Computed values

| crystal | symmetry | case | functional | remark | result |
|---|---|---|---|---|---|
| SnSi₅C₆ | Pm | +0.75% biaxial strain in the (001) plane | DFT-PBEsol | - | hole conductivity effective mass (directional harmonic mean) 0.546 m0 |
| BP | P-6m2 | -2% biaxial strain in the (0001) plane | DFT (LDA) | doubtful: the k-points may have missed a band edge, or a crossing of bands | hole conductivity effective mass (directional harmonic mean) 0.165 m0 |
| Al₃P₂As | Pmm2 | - | DFT-PBE | - | hole conductivity effective mass (directional harmonic mean) 0.423 m0; modulus of rigidity (Hill average) 44.62 GPa; Young's modulus E in the Hill approximation 112.3 GPa; maximum zone-centre phonon frequency ω_max of the modelled cell 439.2 cm-1; energy relative to the ordered Pmn21 structure 0.753 meV/atom |
| Sr₂ScTaO₆ | P4/mmm | +1.8% shear strain between [110] and [001] | DFT-PBEsol | doubtful | hole conductivity effective mass (directional harmonic mean) 1.436 m0 |